H-terminated Si(100)-(2×1) (one H per dimer atom), band of the C-H stretch of CH bonded to two C (5 modes per cell) at the reacting site after the step Si-H* + SiPh(OMe)3 → Si-SiPh(OMe)2* + MeOH, 1.2 nm² cell | DFT (PBEsol) (remark: the product may have lower forms) | intensity-weighted band centre (harmonic): 3095 1/cm
β-Si3N4(0001) with 6.0 NH2 and 6.0 NH per nm², band of the N-H stretch of hydrogen-bonded NH bonded to two Si (one mode per cell) at the reacting site after the step N-H* + SiPh(OMe)3 → N-SiPh(OMe)2* + MeOH, 1.5 nm² cell | rev-vdW-DF2 (remark: such values missed their lab check in r2SCAN+rVV10; the product may have lower forms) | harm. freq.: 3121 1/cm
hydroxylated α-Al2O3(0001), with 15.3 bridging OH per nm², band of the symmetric Si-O stretch of O bonded to C and Si (the lower in wavenumber of 2 such; one mode per cell) at the reacting site after the step O-H* + SiPh(OMe)3 → O-SiPh(OMe)2* + MeOH, 1.4 nm² cell | rev-vdW-DF2 (remark: such values missed their lab check in r2SCAN+rVV10; the product may have lower forms) | harm. freq.: 656 1/cm
OH-terminated α-cristobalite SiO$_2$(101) with 4.9 single Si-OH groups per nm², band of the symmetric N-C stretch of CH3 bonded to N (3 modes per cell) at the reacting site after the step Zn-O-H* + Hf(NMe2)4 → Zn-O-Hf(NMe2)3* + HNMe2 (earlier: ZnMe2 binds at O-H and loses Me as CH4, then H2O replaces the grafted group's Me with OH, releasing CH4), 1.6 nm² cell | DFT (PBEsol) (remark: such values missed their lab check in r2SCAN+rVV10; the product may have lower forms) | intensity-weighted band centre (harmonic): 955 1/cm
pristine Ru(0001) slab, band of the C-H stretch of CH bonded to two C and two Ru (one mode per cell) at the reacting site after the step RuCp2 → Ru(C5H5)* + C5H5*, 1.0 nm² cell | r²SCAN+rVV10 (remark: such values missed their lab check in r2SCAN+rVV10; the product may have lower forms) | harm. freq.: 3117 1/cm | anharmonic wavenumber ν̃_anh (Morse approximation): 2984 1/cm | harmonic vibrational frequency upon H-to-D isotopic substitution: 2299 1/cm
monoclinic ZrO$_2$ (P2$_1$/c, monoclinic), aluminum substituting for zirconium next to nitrogen substituting for oxygen, charge +3, at a 3-fold site of O, C1 symmetry, local vibrational mode: the highest of 2, mainly a stretch of O-N | HSE06 at r²SCAN's lattice (remark: its lab check passed, but had no case like this) | vibrational wavenumber in the harmonic approximation using a cell with 72 sites and a single k point: 1334 1/cm
GaN, lithium interstitial defect, charge +1, C3v symmetry, local vibrational mode: the 2nd highest of 2, in a phonon gap | DFT (r2SCAN) (remark: its lab check passed, but had no case like this) | harm. freq.: 490 1/cm | harmonic vibrational wavenumber after ⁷Li → ⁶Li substitution of the defect Li atom: 520 1/cm
monoclinic HfO2 (P21/c), Ta on Hf's site next to interstitial H, charge -1, C1 symmetry, local vibrational mode: the highest of 3, mainly a stretch of Ta-H | DFT (r2SCAN) | harm. freq.: 1770 1/cm | harmonic frequency with the defect's H replaced by D: 1259 1/cm